DFT results

## ScWN3 (#161), native W interstitial (W_{i})
r2SCAN with HSE06 band edges results
remark: further charges may be stable
transition level above valence band (+2/+1): 2.43 eV
transition level below conduction band (+2/+1): 0.01 eV
transition level above valence band (+1/0): 2.44 eV
transition level below conduction band (+1/0): 0.00 eV

## 4H-AlN (P63mc), Mg on Al's site, site 2a at 0 0 0
HSE results
remark: further charges may be stable
transition level above valence band (0/-1): 0.74 eV
transition level below conduction band (0/-1): 4.57 eV
lab value: AlN (wurtzite, P63mc): defect level above the valence band = 0.51 eV (for Mg, acceptor), defect level above the valence band = 510 meV (for Mg, acceptor activation energy)

## YB3O6 (Ibam), Be on B's site, site 4b at 0.5 0 0.25
r2SCAN with HSE06 band edges results
remark: further charges may be stable
transition level above valence band (0/-1): 1.47 eV
transition level below conduction band (0/-1): 5.46 eV

## Cu2MgSnS4 (I-42m), Sb on Sn's site
r2SCAN with HSE06 band edges results
transition level above valence band (+1/0): 0.79 eV
transition level below conduction band (+1/0): 0.69 eV
transition level above valence band (0/-1): 1.31 eV
transition level below conduction band (0/-1): 0.17 eV

## CdBeS2 (#122), interstitial H atom (H_{i})
r2SCAN with HSE06 band edges results
transition level above valence band (+1/-1): 2.23 eV
transition level below conduction band (+1/-1): 1.29 eV

## Cu2AlBSe4 (#82), N substituting for Se (N_{Se})
DD-RSH-CAM results
transition level above valence band (0/-1): 0.55 eV
transition level below conduction band (0/-1): 2.54 eV

## CuInSeS (#9), N substituting for S (N_{S})
r2SCAN with HSE06 band edges results
transition level above valence band (0/-1): 0.05 eV
transition level below conduction band (0/-1): 0.95 eV

## hafnia (#29), Ta–Sc complex (Ta_{Hf}–Sc_{Hf})
PBE0 results
remark: some electrons of Sc_Hf–Ta_Hf(-4) may be the host's own
transition level above valence band (-2/-4): 5.82 eV

## dysprosia (#206), N substituting for O (N_{O})
r2SCAN with HSE06 band edges results
remark: 4f levels left out
transition level above valence band (+3/+2): 1.09 eV
transition level below conduction band (+3/+2): 4.39 eV
transition level above valence band (0/-1): 2.41 eV
transition level below conduction band (0/-1): 3.08 eV

## La2Si2O7 (C2/m), interstitial O
DD-RSH-CAM results
transition level above valence band (+2/+1): 1.57 eV
transition level below conduction band (+2/+1): 6.56 eV
transition level above valence band (+1/0): 1.94 eV
transition level below conduction band (+1/0): 6.19 eV
transition level above valence band (0/-1): 4.23 eV
transition level below conduction band (0/-1): 3.90 eV

## CsCa(N3)3·H2O (#2), vacant Cs site (Va_{Cs})
r2SCAN with HSE06 band edges results
remark: further charges may be stable
transition level above valence band (0/-1): 1.55 eV
transition level below conduction band (0/-1): 3.85 eV

## MgCdO2 (R-3m), interstitial Cd
DD-RSH-CAM results
remark: further charges may be stable
transition level above valence band (+2/0): 3.28 eV
transition level below conduction band (+2/0): 0.76 eV

## CuNb13O33 (C2/m), O vacancy, site 4i at 0.2 0 0.53
r2SCAN with HSE06 band edges results
remark: further charges may be stable; By its imaginary polar vibration the perfect crystal would distort at 0 K, and these numbers are for the undistorted form
transition level above valence band (+2/+1): 1.97 eV
transition level below conduction band (+2/+1): 0.01 eV
transition level below conduction band (+1/0): 0.00 eV

## 15R-zinc sulphide, Fe substituting for Zn (Fe_{Zn}), site 3a at 0 0 0.27
r2SCAN with HSE06 band edges results
transition level above valence band (+1/0): 1.07 eV
transition level below conduction band (+1/0): 2.36 eV
transition level above valence band (0/-1): 2.89 eV
transition level below conduction band (0/-1): 0.53 eV
lab value: ZnS (phase not stated): defect level above the valence band = 1.75 eV (for Fe, single donor (0/+))

## K2(OH)Br (#11), Ba substituting for K (Ba_{K}), site 2e at 0.21 0.25 0.97
r2SCAN with HSE06 band edges results
transition level above valence band (+1/0): 4.99 eV
transition level below conduction band (+1/0): 0.18 eV

## Ga5As3S3 (#25), F substituting for S (F_{S}), site 1b at 0 0.5 0.8
r2SCAN with HSE06 band edges results
transition level above valence band (+1/-1): 1.33 eV
transition level below conduction band (+1/-1): 0.38 eV

## CuGaTeSe (Cc), Ga vacancy
r2SCAN+rVV10 with HSE06 band edges results
remark: further charges may be stable
transition level above valence band (0/-1): 0.04 eV
transition level below conduction band (0/-1): 1.32 eV
transition level above valence band (-1/-2): 0.28 eV
transition level below conduction band (-1/-2): 1.08 eV
transition level above valence band (-2/-3): 0.58 eV
transition level below conduction band (-2/-3): 0.78 eV

## beta-dicalcium silicate (#14), vacant Si site (Va_{Si})
HSE results
remark: further charges may be stable
transition level above valence band (+2/+1): 1.49 eV
transition level below conduction band (+2/+1): 5.15 eV
transition level above valence band (+1/0): 1.68 eV
transition level below conduction band (+1/0): 4.97 eV
transition level above valence band (0/-2): 2.70 eV
transition level below conduction band (0/-2): 3.94 eV

## Ho2Si4CN6 (#14), vacant C site (Va_{C})
r2SCAN with HSE06 band edges results
remark: further charges may be stable; 4f levels left out
transition level above valence band (0/-1): 3.38 eV
transition level below conduction band (0/-1): 1.04 eV
transition level above valence band (-1/-2): 3.54 eV
transition level below conduction band (-1/-2): 0.89 eV
transition level above valence band (-2/-3): 4.36 eV
transition level below conduction band (-2/-3): 0.06 eV

## NaSmSe2 (#166), native Na interstitial (Na_{i})
HSE results
remark: 4f levels left out
transition level above valence band (+1/0): 2.50 eV
transition level below conduction band (+1/0): 0.04 eV

## perovskite bismuth indate (#33), F substituting for O (F_{O}), site 4a at 0.17 0.16 0.23
r2SCAN with HSE06 band edges results
transition level above valence band (+1/0): 3.27 eV
transition level below conduction band (+1/0): 0.90 eV

## InGeSe (#166), Sb substituting for Se (Sb_{Se})
r2SCAN+rVV10 with HSE06 band edges results
transition level above valence band (0/-1): 0.02 eV
transition level below conduction band (0/-1): 0.72 eV

## ZnAlAsSe (#160), interstitial H atom (H_{i})
r2SCAN with HSE06 band edges results
transition level above valence band (+1/-1): 1.38 eV
transition level below conduction band (+1/-1): 1.04 eV

## CaB4S7 (#31), F substituting for S (F_{S}), site 4b at 0.12 0.33 0.47
r2SCAN with HSE06 band edges results
transition level above valence band (+1/0): 2.79 eV
transition level below conduction band (+1/0): 0.98 eV
transition level above valence band (0/-1): 3.01 eV
transition level below conduction band (0/-1): 0.76 eV